Computed values

Q: What does DFT-HSE06 give for MnFeCo2Pd6 (space group P21/m)?
A: The net magnetization is 1.40 Bohr magnetons per atom.

Task: estimate the DFT-r2SCAN result for YAu2SnAl (space group P4/nmm) (on the lattice of YAu2GaAl).
Answer: spectral reflectance at 589 nm 47.26 %, n at 589 nm 2.858, 589 nm extinction coefficient 2.607, n at 193 nm 1.235 and 193 nm extinction coefficient 1.973

Q: What does PET-OMat-S (machine-learned potential) give for Mn$_{5}$Pt$_{4}$Au (space group P4/mmm) (remark: not the ground state)?
A: The ΔH$_{f}$ is -0.31 eV atom⁻¹.

Task: estimate the WC result for Ba$_{2}$ZnP$_{2}$ (space group Cmc2$_{1}$) (remark: doubtful: it includes the strain energy of another functional's geometry).
Answer: ΔH$_{f}$ -0.96 eV atom⁻¹

Task: estimate the PET-OMAD-S (machine-learned potential) result for tritantalum pentanitride (Ta$_{3}$N$_{5}$) (space group Cmcm) (uniaxial strain ε = +3% along [100]).
Answer: energy difference ΔE with respect to the unstrained lattice 9.101 meV/atom and tension-positive uniaxial stress 7.746 GPa

Task: estimate the DFT-HSE06 result for V$_{4}$ZnC$_{2}$As (space group P$\bar{6}$m2) (uniaxial strain ε = -0.75% along [11$\bar{2}$0]).
Answer: calculated electronic band gap 0.00 eV

Q: What does optB86b-vdW give for C$_{4}$Br$_{4}$S$_{3}$ (space group P$\bar{1}$) (+1.5% equibiaxial strain in (010))?
A: The calculated minimum direct energy gap is 1.536 eV.

Q: What does PET-MAD-S 1.6 (machine-learned potential) give for Pb$_{3}$SnSe$_{3}$Te (space group Amm2) (biaxially strained by -3% in the (001) plane, cell otherwise fixed)?
A: The energy difference ΔE with respect to the unstrained lattice is 18.73 meV/atom and the mean biaxial stress (tension positive) is -3.527 GPa.

Q: What does MGGAC give for AgAuGa$_{2}$O$_{4}$ (space group C2)?
A: The m$_{e}$* is 0.49 m0.

Task: estimate the DFT-HSE06 result for Ga$_{6}$AlN$_{2}$As$_{5}$ (space group Cm) (uniaxial strain ε = -1.2% along [010]).
Answer: lattice parameter a 12.43 Å, unit-cell parameter b 3.753 Å, cell parameter along the c axis 11.31 Å, crystallographic density D$_{x}$ 5.359 g/cc, ⟨d$_{NN}$⟩ 2.217 Å and minimum distance from Ga to its nearest neighbors 2.009 Å

Task: estimate the r2SCAN+D3(BJ) result for C$_{5}$H$_{5}$FBrN (space group P2$_{1}$/m) (remark: doubtful).
Answer: m$_{e}$* 2.80 m0

Task: estimate the optB88-vdW result for Ba3Ag2Sb4 (space group C2/m).
Answer: calculated electronic band gap 0.00 eV

Task: estimate the PET-OMat-S (machine-learned potential) result for CoNi$_{4}$Ru$_{3}$ (space group Cmm2).
Answer: wavenumber of the lowest-lying optical phonon at the Brillouin zone centre (negative if imaginary) 108.4 cm-1

Q: What does OFR2 give for AsTe$_{2}$ (space group R$\bar{3}$m) (remark: doubtful: it includes the strain energy of another functional's geometry)?
A: The ΔH$_{f}$ is 0.08 eV atom⁻¹.

Q: What does DFT-PBEsol give for ScOs2Ge2 (space group I4/mmm)?
A: The elastic stiffness c33 is 254.0 GPa, the elastic stiffness c44 is 43.89 GPa, the ν (Hill average) is 0.371, the speed of sound (longitudinal, polycrystalline) is 4.581 km/s, the S-wave velocity of the polycrystalline material is 2.072 km/s and the elastic-constant Debye temperature T$_{D}$ is 271.8 K.

Q: What does SevenNet-l3i5 (machine-learned potential) give for InAu$_{2}$Sb (space group P4/mmm)?
A: The volume is 24.0 Å3/atom.

Q: What does PET-OMat-S (machine-learned potential) give for Ba$_{2}$MgBi$_{2}$ (space group Cmc2$_{1}$) (uniaxial strain ε = -1.6% along [010])?
A: The volume is 41.2 Å3/atom.

Q: What does DFT-r2SCAN give for CoNiAl12 (space group P-1) (-1.2% uniaxial strain along [001])?
A: The volume is 14.9 Å3/atom.

Q: What does DFT-r2SCAN give for Al6N2P3Sb (space group Pm) (remark: doubtful: the result may have an error that comes from the set-up or the analysis)?
A: The average Al-site bond length (first coordination sphere) is 2.188 Å.

Q: What does DFT-PBEsol give for MnFeSi$_{4}$ (space group P4/mmm)?
A: The volume is 12.4 Å3/atom.

Q: What does mBEEF give for wurtz-stannite Ag$_{2}$HgGeS$_{4}$ (space group Pmn2$_{1}$)?
A: The median photon energy of the optical transitions is 5.156 eV.

Task: estimate the SevenNet-0 (machine-learned potential) result for Sc$_{3}$PBi$_{2}$ (space group P$\bar{3}$m1).
Answer: volume 24.2 Å3/atom

Q: What does PBE0 give for BaSrH2Br4 (space group P1) (P1 order with 58% unlike pairs) (remark: doubtful: it includes the strain energy of another functional's geometry)?
A: The relative energy vs. Pm ordering is 4.879 meV/atom.

Q: What does DFT-r2SCAN give for WAlSe$_{4}$ (space group C2/m)?
A: The avg. NN distance at the Se site (3 neighbors) is 2.560 Å.

Q: What does DFT-HSE06 give for MnFe2Co4Ni2 (space group P3m1)?
A: The net magnetization is 2.04 Bohr magnetons per atom.

Q: What does DFT-PBEsol give for HfRu4Ge3 (space group Pmmm)?
A: The ΔH$_{f}$ is -0.43 eV atom⁻¹.

Task: estimate the DFT-r2SCAN result for TaMo$_{8}$ (space group I4/mmm).
Answer: D(E) averaged from about 0.2 eV below to about 0.2 eV above E$_{F}$ 0.519 states/eV per atom

Task: estimate the optB88-vdW result for Fe$_{2}$PtPd$_{3}$Ir$_{2}$ (space group Pmmm).
Answer: net magnetization 0.98 Bohr magnetons per atom

Q: What does r2SCAN+SOC give for Pd4Tl3 (space group R-3)?
A: The volume is 18.7 Å3/atom.

Task: estimate the DFT-PBEsol result for Ta$_{2}$Re$_{2}$S$_{6}$TeSe (space group Cm) (remark: doubtful: it relaxed to a cell whose proportions differ from the given one's by over 8%).
Answer: volume 20.0 Å3/atom

Q: What does r2SCAN+rVV10 give for MgNiGe$_{2}$ (space group Cmcm)?
A: The calculated electronic band gap is 0.00 eV.

Task: estimate the DFT-PBEsol result for Pd2AuBi4 (space group R-3m).
Answer: D(E) averaged from about 0.2 eV below to about 0.2 eV above E$_{F}$ 0.391 states/eV per atom